1. amorphous In-Ga-Zn oxide (In:Ga:Zn = 1:4:1), In atom (with a share of the trapped electrons; neighbours O at 2.25, 2.30, 2.35 and 2.44 Å; nearest metal Zn at 3.21 Å; 2.29 Å from the defect) at an O vacancy (charge 0; the missing O was bonded to 1 In, 1 Ga and 1 Zn; nearest metals In at 2.3 Å, Zn at 2.3 Å, Ga at 2.6 Å, Ga at 2.6 Å and Zn at 3.2 Å): r2SCAN (remark: a learned potential made the glass; it may ionize in a larger cell; includes a lasting rearrangement of the glass) gain ΔN_s in sphere-integrated s-state occupation, referenced to the same atom in the defect-free system 0.32
2. amorphous mixed oxide of indium, gallium and zinc in the atomic proportions 4:2:3, In atom (with a share of the trapped electrons; neighbours O at 2.08, 2.10, 2.11 and 2.20 Å; nearest metal In at 2.86 Å; 2.07 Å from the defect) at an O vacancy (charge 0; the missing O was bonded to 2 In and 1 Zn; nearest metals In at 1.8 Å, Zn at 2.0 Å, In at 2.1 Å, In at 3.5 Å and Ga at 3.5 Å): r2SCAN (remark: a learned potential made the glass) gain ΔN_s in sphere-integrated s-state occupation, referenced to the same atom in the defect-free system 0.05
3. amorphous mixed oxide of indium, gallium and zinc in the atomic proportions 3:1:1, In atom (with a share of the trapped electrons; neighbours O at 2.23, 2.25, 2.28, 2.28 and 2.39 Å; nearest metal Ga at 2.65 Å; 2.62 Å from the defect) at interstitial H (charge -1; as a hydroxyl; nearest metals Ga at 2.4 Å, In at 2.5 Å, In at 2.6 Å, Ga at 2.9 Å and In at 3.1 Å): r2SCAN (remark: a learned potential made the glass; it may ionize in a larger cell; metals trap two of the electrons, and in HSE06 such forms are almost never as stable as charge +1; includes a lasting rearrangement of the glass) gain ΔN_s in sphere-integrated s-state occupation, referenced to the same atom in the defect-free system 0.10
4. amorphous mixed oxide of indium, gallium and zinc in the atomic proportions 10:1:1, In atom (with a share of the trapped electrons; neighbours O at 2.16, 2.22, 2.26 and 2.28 Å; nearest metal In at 2.87 Å; 1.91 Å from the defect) at an O vacancy with one H 2.3 Å away (charge -1; as H on metal; the missing O was bonded to 3 In; the metals nearest to the vacant site are In at 1.5 Å, In at 1.9 Å, In at 2.3 Å, In at 3.1 Å and In at 3.5 Å): r2SCAN (remark: a learned potential made the glass; it may ionize in a larger cell; metals trap two of the electrons, and in HSE06 such forms are almost never as stable as charge +1) gain ΔN_s in sphere-integrated s-state occupation, referenced to the same atom in the defect-free system 0.14
5. amorphous mixed oxide of indium, gallium and zinc in the atomic proportions 4:1:1, In atom (with a share of the trapped electrons; neighbours O at 2.17, 2.19, 2.19 and 2.27 Å; nearest metal In at 2.99 Å; 1.89 Å from the defect) at an O vacancy with one H 2.9 Å away (charge -1; as H on metal; the missing O was bonded to 3 In and 1 Zn; the metals nearest to the vacant site are In at 1.9 Å, In at 2.1 Å, Zn at 2.2 Å, In at 2.2 Å and In at 3.6 Å): r2SCAN (remark: a learned potential made the glass; it may ionize in a larger cell; metals trap two of the electrons, and in HSE06 such forms are almost never as stable as charge +1) gain ΔN_s in sphere-integrated s-state occupation, referenced to the same atom in the defect-free system 0.13
6. In₂O₃ in the amorphous phase, In atom (with a share of the trapped electrons; neighbours O at 2.15, 2.20, 2.20, 2.27 and 2.37 Å; nearest metal In at 2.82 Å; 2.1 Å from the defect) at an O vacancy with one H 2.6 Å away (charge -1; as H on metal; the missing O was bonded to 4 In; the metals nearest to the vacant site are In at 1.8 Å, In at 2.1 Å, In at 2.3 Å, In at 3.0 Å and In at 3.9 Å): r2SCAN (remark: a learned potential made the glass; it may ionize in a larger cell; metals trap two of the electrons, and in HSE06 such forms are almost never as stable as charge +1) gain ΔN_s in sphere-integrated s-state occupation, referenced to the same atom in the defect-free system 0.06
7. a-InZnO (In:Zn = 1:2), In atom (with a share of the trapped electrons; neighbours O at 2.13, 2.14 and 2.16 Å; nearest metal Zn at 2.72 Å; 1.57 Å from the defect) at an O vacancy with one H 2.5 Å away (charge -1; as H on metal; the missing O was bonded to 1 In and 3 Zn; the metals nearest to the vacant site are In at 1.6 Å, Zn at 1.8 Å, Zn at 1.8 Å, Zn at 2.1 Å and In at 3.4 Å): r2SCAN (remark: a learned potential made the glass; it may ionize in a larger cell; metals trap two of the electrons, and in HSE06 such forms are almost never as stable as charge +1) gain ΔN_s in sphere-integrated s-state occupation, referenced to the same atom in the defect-free system 0.10
8. amorphous mixed oxide of indium, gallium and zinc in the atomic proportions 1:3:6, Zn atom (with a share of the trapped electrons; neighbours O at 1.93, 2.06 and 2.09 Å; nearest metal Ga at 2.47 Å; 1.67 Å from the defect) at an O vacancy holding one H (charge -1; as H on metal; the missing O was bonded to 1 Ga and 3 Zn; nearest metals Zn at 1.7 Å, Ga at 1.8 Å, Zn at 2.1 Å, Zn at 2.1 Å and Ga at 3.4 Å): r2SCAN (remark: a learned potential made the glass; it may ionize in a larger cell; metals trap two of the electrons, and in HSE06 such forms are almost never as stable as charge +1) gain ΔN_s in sphere-integrated s-state occupation, referenced to the same atom in the defect-free system 0.07
9. a-InGaO (In:Ga = 2:1), In atom (with a share of the trapped electrons; neighbours O at 2.14, 2.24 and 2.30 Å; H at 2.10 Å; nearest metal Ga at 2.62 Å; 1.52 Å from the defect) at an O vacancy holding one H (charge -1; as H on metal; the missing O was bonded to 1 In and 2 Ga; nearest metals In at 1.5 Å, Ga at 2.1 Å, Ga at 2.1 Å, In at 3.2 Å and Ga at 3.4 Å): r2SCAN (remark: a learned potential made the glass; the structure isn't a minimum in HSE06; it may ionize in a larger cell; metals trap two of the electrons, and in HSE06 such forms are almost never as stable as charge +1) gain ΔN_s in sphere-integrated s-state occupation, referenced to the same atom in the defect-free system 0.16
10. a-GaZnO (Ga:Zn = 1:5), Ga atom (with a share of the trapped electrons; neighbours O at 1.89, 1.91 and 1.92 Å; nearest metal Zn at 2.68 Å; 1.46 Å from the defect) at an O vacancy (charge 0; the missing O was bonded to 1 Ga and 2 Zn; nearest metals Ga at 1.5 Å, Zn at 1.5 Å, Zn at 1.8 Å, Ga at 3.1 Å and Zn at 3.2 Å): r2SCAN (remark: a learned potential made the glass) gain ΔN_s in sphere-integrated s-state occupation, referenced to the same atom in the defect-free system 0.07
11. amorphous In-Ga-Zn oxide (In:Ga:Zn = 3:2:1), Ga atom (with a share of the trapped electrons; neighbours O at 1.88, 1.90 and 1.91 Å; nearest metal In at 2.68 Å; 1.76 Å from the defect) at an O vacancy (charge 0; the missing O was bonded to 1 In, 2 Ga and 1 Zn; nearest metals Ga at 1.8 Å, In at 1.8 Å, Zn at 2.5 Å, Ga at 2.5 Å and Ga at 3.5 Å): r2SCAN (remark: a learned potential made the glass) gain ΔN_s in sphere-integrated s-state occupation, referenced to the same atom in the defect-free system 0.07
12. a-InGaO (In:Ga = 3:1), In atom (with a share of the trapped electrons; neighbours O at 2.10, 2.25, 2.26 and 2.44 Å; nearest metal In at 3.04 Å; 1.68 Å from the defect) at an O vacancy (charge 0; the missing O was bonded to 4 In; nearest metals In at 1.7 Å, In at 2.3 Å, In at 2.6 Å, In at 2.7 Å and Ga at 2.9 Å): r2SCAN (remark: a learned potential made the glass; it may ionize in a larger cell) gain ΔN_s in sphere-integrated s-state occupation, referenced to the same atom in the defect-free system 0.18